DFT-PBE gives a sheet of WO2F2 in Pmc21 (1 layer) an ionization potential of 8.8 eV.

DFT-PBEsol predicts that a F dopant on an O site (FO) (next to 1 Pd) in orthorhombic Ba2PdO3 (barium palladium oxide) in Immm (1/15 substitution) has a ΔE_sub of -1.5 eV.